Mg5Ag2In2 (Cmce, #64)
functional: r2SCAN meta-GGA
ω_p: 5.66 eV
√⟨v_F²⟩: 8.66 ×10⁵ m/s
electrical resistivity times electron MFP: 14.3 ×10⁻¹⁶ Ω m²
minimum plasma frequency: 5.24 eV
maximum plasma energy ħω_p: 6.15 eV
ρ × λ (best axis): 12.1 ×10⁻¹⁶ Ω m²

Y3Ni2Rh7 (R-3m, #166)
functional: r2SCAN meta-GGA
ω_p: 3.42 eV
√⟨v_F²⟩: 3.10 ×10⁵ m/s
electrical resistivity times electron MFP: 14.0 ×10⁻¹⁶ Ω m²
minimum plasma frequency: 3.09 eV
maximum plasma energy ħω_p: 3.57 eV
ρ × λ (best axis): 13.4 ×10⁻¹⁶ Ω m²

Pd2IrS2 (Ibam)
functional: r2SCAN meta-GGA
ω_p: 3.14 eV
√⟨v_F²⟩: 4.06 ×10⁵ m/s
electrical resistivity times electron MFP: 21.4 ×10⁻¹⁶ Ω m²
minimum plasma frequency: 3.08 eV
maximum plasma energy ħω_p: 3.23 eV
ρ × λ (best axis): 19.3 ×10⁻¹⁶ Ω m²

Cr2Pt9Ge (P4/mmm, #123)
functional: r2SCAN meta-GGA
ω_p: 3.92 eV
√⟨v_F²⟩: 2.87 ×10⁵ m/s
electrical resistivity times electron MFP: 10.6 ×10⁻¹⁶ Ω m²
minimum plasma frequency: 3.28 eV
maximum plasma energy ħω_p: 4.20 eV
ρ × λ (best axis): 9.17 ×10⁻¹⁶ Ω m²

CeVOTe2 (C2/m, #12)
functional: r2SCAN meta-GGA
ω_p: 1.25 eV
√⟨v_F²⟩: 1.47 ×10⁵ m/s
electrical resistivity times electron MFP: 59.4 ×10⁻¹⁶ Ω m²
minimum plasma frequency: 0.67 eV
maximum plasma energy ħω_p: 1.60 eV
ρ × λ (best axis): 36.7 ×10⁻¹⁶ Ω m²

LaVSb3 (Pbcm, #57)
functional: r2SCAN+rVV10
ω_p: 3.07 eV
√⟨v_F²⟩: 4.86 ×10⁵ m/s
electrical resistivity times electron MFP: 33.2 ×10⁻¹⁶ Ω m²
minimum plasma frequency: 0.80 eV
maximum plasma energy ħω_p: 3.88 eV
ρ × λ (best axis): 21.9 ×10⁻¹⁶ Ω m²

RbMgZnF6 (Imma, #74)
functional: r2SCAN meta-GGA
ω_p: 1.05 eV
√⟨v_F²⟩: 1.35 ×10⁵ m/s
electrical resistivity times electron MFP: 66.2 ×10⁻¹⁶ Ω m²
minimum plasma frequency: 0.89 eV
maximum plasma energy ħω_p: 1.28 eV
ρ × λ (best axis): 55.5 ×10⁻¹⁶ Ω m²

VRh6Ir2 (C2/m)
functional: r2SCAN meta-GGA
ω_p: 5.39 eV
√⟨v_F²⟩: 4.01 ×10⁵ m/s
electrical resistivity times electron MFP: 7.52 ×10⁻¹⁶ Ω m²
minimum plasma frequency: 4.25 eV
maximum plasma energy ħω_p: 7.03 eV
ρ × λ (best axis): 4.72 ×10⁻¹⁶ Ω m²

CaNi2In5 (Immm)
functional: r2SCAN meta-GGA
ω_p: 4.53 eV
√⟨v_F²⟩: 7.36 ×10⁵ m/s
electrical resistivity times electron MFP: 18.9 ×10⁻¹⁶ Ω m²
minimum plasma frequency: 4.07 eV
maximum plasma energy ħω_p: 4.94 eV
ρ × λ (best axis): 15.8 ×10⁻¹⁶ Ω m²

Y6GaSe5 (C2/m)
functional: r2SCAN meta-GGA
ω_p: 4.15 eV
√⟨v_F²⟩: 6.77 ×10⁵ m/s
electrical resistivity times electron MFP: 19.8 ×10⁻¹⁶ Ω m²
minimum plasma frequency: 4.08 eV
maximum plasma energy ħω_p: 4.24 eV
ρ × λ (best axis): 19.2 ×10⁻¹⁶ Ω m²

Co2As (dicobalt arsenide) (Amm2, #38)
functional: r2SCAN meta-GGA
ω_p: 1.34 eV
√⟨v_F²⟩: 1.11 ×10⁵ m/s
electrical resistivity times electron MFP: 33.8 ×10⁻¹⁶ Ω m²
minimum plasma frequency: 0.87 eV
maximum plasma energy ħω_p: 1.57 eV
ρ × λ (best axis): 26.4 ×10⁻¹⁶ Ω m²

Y3ZrCo8 (R3m, #160)
functional: r2SCAN meta-GGA
ω_p: 2.82 eV
√⟨v_F²⟩: 2.15 ×10⁵ m/s
electrical resistivity times electron MFP: 16.7 ×10⁻¹⁶ Ω m²
minimum plasma frequency: 2.64 eV
maximum plasma energy ħω_p: 2.91 eV
ρ × λ (best axis): 15.6 ×10⁻¹⁶ Ω m²

ErHg2 (P6/mmm, #191)
functional: r2SCAN meta-GGA
ω_p: 5.75 eV
√⟨v_F²⟩: 7.79 ×10⁵ m/s
electrical resistivity times electron MFP: 12.2 ×10⁻¹⁶ Ω m²
minimum plasma frequency: 5.02 eV
maximum plasma energy ħω_p: 6.99 eV
ρ × λ (best axis): 8.23 ×10⁻¹⁶ Ω m²

CaNi2Si2 (I4/mmm)
functional: r2SCAN meta-GGA
ω_p: 5.43 eV
√⟨v_F²⟩: 5.59 ×10⁵ m/s
electrical resistivity times electron MFP: 9.65 ×10⁻¹⁶ Ω m²
minimum plasma frequency: 5.42 eV
maximum plasma energy ħω_p: 5.43 eV
ρ × λ (best axis): 9.00 ×10⁻¹⁶ Ω m²

La2Pd5Sn3 (Ibam)
functional: r2SCAN meta-GGA
ω_p: 2.61 eV
√⟨v_F²⟩: 2.85 ×10⁵ m/s
electrical resistivity times electron MFP: 23.3 ×10⁻¹⁶ Ω m²
minimum plasma frequency: 2.45 eV
maximum plasma energy ħω_p: 2.90 eV
ρ × λ (best axis): 18.4 ×10⁻¹⁶ Ω m²

TaPd6Ag (P4/mmm, #123)
functional: r2SCAN meta-GGA
ω_p: 4.57 eV
√⟨v_F²⟩: 4.62 ×10⁵ m/s
electrical resistivity times electron MFP: 12.7 ×10⁻¹⁶ Ω m²
minimum plasma frequency: 3.53 eV
maximum plasma energy ħω_p: 5.01 eV
ρ × λ (best axis): 11.3 ×10⁻¹⁶ Ω m²

ScRhCuAu (Pmmm, #47)
functional: r2SCAN meta-GGA
ω_p: 3.28 eV
√⟨v_F²⟩: 7.17 ×10⁵ m/s
electrical resistivity times electron MFP: 34.2 ×10⁻¹⁶ Ω m²
minimum plasma frequency: 3.18 eV
maximum plasma energy ħω_p: 3.36 eV
ρ × λ (best axis): 33.3 ×10⁻¹⁶ Ω m²

GdRuIrSi2 (I-4m2)
functional: r2SCAN meta-GGA
ω_p: 4.35 eV
√⟨v_F²⟩: 6.21 ×10⁵ m/s
electrical resistivity times electron MFP: 16.8 ×10⁻¹⁶ Ω m²
minimum plasma frequency: 3.74 eV
maximum plasma energy ħω_p: 5.37 eV
ρ × λ (best axis): 11.2 ×10⁻¹⁶ Ω m²

La4GeS3 (R-3m, #166)
functional: r2SCAN+rVV10
ω_p: 3.01 eV
√⟨v_F²⟩: 5.35 ×10⁵ m/s
electrical resistivity times electron MFP: 30.6 ×10⁻¹⁶ Ω m²
minimum plasma frequency: 2.42 eV
maximum plasma energy ħω_p: 3.26 eV
ρ × λ (best axis): 25.7 ×10⁻¹⁶ Ω m²

VPt6Ag (P4/mmm, #123)
functional: r2SCAN meta-GGA
ω_p: 4.40 eV
√⟨v_F²⟩: 3.24 ×10⁵ m/s
electrical resistivity times electron MFP: 9.15 ×10⁻¹⁶ Ω m²
minimum plasma frequency: 3.38 eV
maximum plasma energy ħω_p: 4.83 eV
ρ × λ (best axis): 7.70 ×10⁻¹⁶ Ω m²

BaAgSb2 (P4/nmm, #129)
functional: r2SCAN+rVV10
ω_p: 3.70 eV
√⟨v_F²⟩: 4.50 ×10⁵ m/s
electrical resistivity times electron MFP: 19.8 ×10⁻¹⁶ Ω m²
minimum plasma frequency: 1.03 eV
maximum plasma energy ħω_p: 4.47 eV
ρ × λ (best axis): 13.9 ×10⁻¹⁶ Ω m²

ScNi4Zn (F-43m, #216)
functional: r2SCAN meta-GGA
ω_p: 4.02 eV
√⟨v_F²⟩: 3.67 ×10⁵ m/s
electrical resistivity times electron MFP: 11.5 ×10⁻¹⁶ Ω m²

SrRu2Sb2 (I4/mmm, #139)
functional: r2SCAN meta-GGA
ω_p: 3.42 eV
√⟨v_F²⟩: 5.77 ×10⁵ m/s
electrical resistivity times electron MFP: 24.9 ×10⁻¹⁶ Ω m²
minimum plasma frequency: 2.99 eV
maximum plasma energy ħω_p: 4.16 eV
ρ × λ (best axis): 18.6 ×10⁻¹⁶ Ω m²

Mg2Pd3 (P4/mmm, #123)
functional: r2SCAN meta-GGA
ω_p: 5.50 eV
√⟨v_F²⟩: 7.28 ×10⁵ m/s
electrical resistivity times electron MFP: 12.8 ×10⁻¹⁶ Ω m²
minimum plasma frequency: 4.47 eV
maximum plasma energy ħω_p: 5.95 eV
ρ × λ (best axis): 11.0 ×10⁻¹⁶ Ω m²

La3Pd5 (P-62m, #189)
functional: r2SCAN meta-GGA
ω_p: 2.49 eV
√⟨v_F²⟩: 3.71 ×10⁵ m/s
electrical resistivity times electron MFP: 31.6 ×10⁻¹⁶ Ω m²
minimum plasma frequency: 2.42 eV
maximum plasma energy ħω_p: 2.62 eV
ρ × λ (best axis): 28.7 ×10⁻¹⁶ Ω m²

Y4IrIn3 (P4/mmm)
functional: r2SCAN meta-GGA
ω_p: 3.77 eV
√⟨v_F²⟩: 5.43 ×10⁵ m/s
electrical resistivity times electron MFP: 20.3 ×10⁻¹⁶ Ω m²
minimum plasma frequency: 2.60 eV
maximum plasma energy ħω_p: 4.23 eV
ρ × λ (best axis): 16.4 ×10⁻¹⁶ Ω m²

LaRhIn (P2_1/m, #11)
functional: r2SCAN meta-GGA
ω_p: 2.60 eV
√⟨v_F²⟩: 3.11 ×10⁵ m/s
electrical resistivity times electron MFP: 24.3 ×10⁻¹⁶ Ω m²
minimum plasma frequency: 1.76 eV
maximum plasma energy ħω_p: 3.68 eV
ρ × λ (best axis): 12.6 ×10⁻¹⁶ Ω m²

Ag2SbTe3 (Immm, #71)
functional: r2SCAN+rVV10
ω_p: 4.51 eV
√⟨v_F²⟩: 6.43 ×10⁵ m/s
electrical resistivity times electron MFP: 16.4 ×10⁻¹⁶ Ω m²
minimum plasma frequency: 3.86 eV
maximum plasma energy ħω_p: 5.21 eV
ρ × λ (best axis): 13.0 ×10⁻¹⁶ Ω m²

SrZnAl (Pnma, #62)
functional: r2SCAN meta-GGA
ω_p: 3.47 eV
√⟨v_F²⟩: 4.17 ×10⁵ m/s
electrical resistivity times electron MFP: 19.0 ×10⁻¹⁶ Ω m²
minimum plasma frequency: 2.66 eV
maximum plasma energy ħω_p: 4.19 eV
ρ × λ (best axis): 13.3 ×10⁻¹⁶ Ω m²

RhAl4Ge (I4_1/amd, #141)
functional: r2SCAN meta-GGA
ω_p: 4.98 eV
√⟨v_F²⟩: 8.20 ×10⁵ m/s
electrical resistivity times electron MFP: 17.5 ×10⁻¹⁶ Ω m²
minimum plasma frequency: 4.89 eV
maximum plasma energy ħω_p: 5.15 eV
ρ × λ (best axis): 17.1 ×10⁻¹⁶ Ω m²

Nb3Mo2Mn (Cmmm, #65)
functional: r2SCAN meta-GGA
ω_p: 3.56 eV
√⟨v_F²⟩: 3.54 ×10⁵ m/s
electrical resistivity times electron MFP: 15.5 ×10⁻¹⁶ Ω m²
minimum plasma frequency: 2.82 eV
maximum plasma energy ħω_p: 4.14 eV
ρ × λ (best axis): 11.8 ×10⁻¹⁶ Ω m²

Mg5TiRh6 (Cmmm)
functional: r2SCAN meta-GGA
ω_p: 5.44 eV
√⟨v_F²⟩: 6.36 ×10⁵ m/s
electrical resistivity times electron MFP: 11.0 ×10⁻¹⁶ Ω m²
minimum plasma frequency: 5.23 eV
maximum plasma energy ħω_p: 5.72 eV
ρ × λ (best axis): 10.1 ×10⁻¹⁶ Ω m²